* Bi in place of Si at the interface of ScSi(010) on Si(001), 1.69×10¹⁴ per cm²: r²SCAN (remark: a lone dopant may differ; an idealized interface; this method failed its lab check) energy change on moving the impurity from the main interface site to a substitutional site in the silicon interior 1.05 eV, E(Si site, 7th Si atomic layer) − E(main interface site) 1.06 eV, relative energy (Si site in the 3rd Si atomic layer vs. main interface site) 1.11 eV, ΔE vs. main interface site (Si site, atomic layer 1 of Si) 0.00 eV, relative energy ΔE at the substitutional Si site in the third atomic layer of ScSi (main interface site taken as zero) 0.72 eV, dopant energy on the Si sublattice deep inside ScSi, relative to the primary interface site 0.66 eV
* substitutional S on the N site at the In0.25Ga0.75N/GaN(0001) interface, 2.85×10¹⁴ per cm²: r²SCAN dopant energy on the N sublattice deep inside GaN, relative to the primary interface site 0.49 eV, substitutional impurity energy on the nitrogen site in the sixth atomic plane of GaN, referenced to the principal interface site 0.44 eV, ΔE vs. main interface site (N site, GaN atomic layer 4) 0.38 eV, E(N site, 2nd GaN atomic layer) − E(main interface site) 0.25 eV, relative energy E_rel at the nitrogen site in the 1st atomic plane of In0.25Ga0.75N (main interface site taken as zero) 0.00 eV, dopant energy on the N sublattice deep inside In0.25Ga0.75N, relative to the primary interface site 0.14 eV
* substitutional Tl on the Ge site at the GaAs/Ge(001) interface, 1.55×10¹⁴ per cm²: r²SCAN energy change on moving the impurity from the main interface site to a substitutional site in the germanium interior 0.60 eV, E(Ge site, 7th Ge atomic layer) − E(main interface site) 0.61 eV, relative energy (Ge site in the 3rd Ge atomic layer vs. main interface site) 0.61 eV, energy for Ge-site substitution in the second atomic layer of Ge with respect to the main interfacial site 0.65 eV, ΔE vs. main interface site (Ge site, atomic layer 1 of Ge) 0.00 eV
* In in place of Ge or Si at the interface of Si0.5Ge0.5 on Si(110), 1.19×10¹⁴ per cm²: r²SCAN (remark: the alloy is an ordered stand-in) E(Si site, 2nd Si0.5Ge0.5 atomic layer) − E(main interface site) 0.00 eV, E(Ge site, 2nd Si0.5Ge0.5 atomic layer) − E(main interface site) 0.03 eV, dopant energy on the Ge sublattice deep inside Si0.5Ge0.5, relative to the primary interface site 0.00 eV, dopant energy on the Si sublattice deep inside Si0.5Ge0.5, relative to the primary interface site -0.03 eV